Simulation summary

According to hybrid DFT (HSE06), Ru<sub>2</sub>FeNiAl<sub>4</sub> (P4mm) has a formation energy of -0.67 eV/atom.

At the EV93 level, Cd<sub>5</sub>Hg<sub>2</sub>Te<sub>7</sub> (R3m) shows a theoretical band gap of 0.56 eV.

At the rev-vdW-DF2 level, GeH<sub>4</sub> (C2/c) shows a density of 1.935 g/cm³, a mean distance to the nearest neighbour of 1.308 Å, a lattice constant c of 4.729 Å, a β of the conventional cell of 96.10 ° and a shortest distance from Ge to another atom of 1.678 Å.

At the rev-vdW-DF2 level, BaCu<sub>2</sub>Bi<sub>4</sub> (Cmmm) shows a formation energy of -0.13 eV/atom.

At the vdW-DF level, Pd<sub>2</sub>S<sub>3</sub> (R-3m) (at 4.5 GPa) shows a density of states within about 0.2 eV of the Fermi level of 0.295 states/eV per atom.

According to HSE06@PBE, a 2D sheet of ZnBr<sub>2</sub> has an ionization potential of 7.77 eV.

According to optPBE-vdW, Cu6Hf2TaAs6 (P-31m) (-3% biaxial strain in the (11-20) plane) has a density of states within about 0.4 eV of the Fermi level of 0.396 states/eV per atom, an energy relative to the unstrained cell of 14.81 meV/atom and a mean in-plane stress, positive in tension of -4.622 GPa.

When Eu (Im-3m) is measured, the shear modulus is 7.8 GPa. When Eu (bcc, Im-3m) is measured, the Young's modulus is 18.2 GPa. At the DFT (PBEsol) level, Eu (P6<sub>3</sub>/mmc) shows a mean Fermi velocity of 2.407 10⁵ m/s, a spin polarisation near the Fermi level of 39.20 %, a shear modulus (Hill average) of 12.18 GPa, a Young's modulus (Hill average) of 29.14 GPa, an elastic constant C11 of 31.95 GPa and an elastic constant C12 of 10.72 GPa.

According to HSEsol, CsLaSi<sub>2</sub>O<sub>6</sub> (P4/mmm) (on the lattice of CsLaGe2O6) has a theoretical smallest direct gap of 1.832 eV.

At the DFT (PBEsol) level, Zr<sub>4</sub>HfTaMo<sub>2</sub>C<sub>8</sub> (C2/m) (-1% biaxial strain in the (001) plane) shows a density of states within about 0.4 eV of the Fermi level of 0.327 states/eV per atom, an energy relative to the unstrained cell of 4.232 meV/atom and a mean in-plane stress, positive in tension of -5.756 GPa.

According to PBEsol+D3(BJ), BaCaBi (P4/nmm) (remark: without LO-TO splitting) has a highest zone-center phonon of 207 cm-1.

At the HSE06+D3 level, BiSbTe<sub>3</sub> (R3m) shows a theoretical smallest direct gap of 0.586 eV.

According to optB86b-vdW, Co<sub>3</sub>CuSn<sub>4</sub> (P3m1) (remark: doubtful: it includes the strain energy of another functional's geometry) has a formation energy of 0.29 eV/atom.

At the revTPSS level, Ti4AuAsN2 (P-6m2) (remark: doubtful: it includes the strain energy of another functional's geometry) shows a formation energy of -1.26 eV/atom.

At the DFT (PBEsol) level, Ba2Pd2Al (Fdd2) (on the lattice of Sr2Pd2Al) shows a mean distance to the nearest neighbour of 2.786 Å and a mean distance from the Ba site to its 15 nearest neighbours of 3.490 Å.

When InSe (R3m) is measured, the smallest direct gap is 1.35 eV (rhombohedral). According to GW (G0W0 from HSE06), γ-InSe has a theoretical smallest direct gap of 1.481 eV.